[rev-vdW-DF2] CoH(PF3)4 adsorbed on the Co (0001) facet: maximum Co-P bond length within the adsorbate = 2.08 Å, maximum F-P bond length within the adsorbate = 1.58 Å, intramolecular Co–H bond length of the adsorbed species = 1.51 Å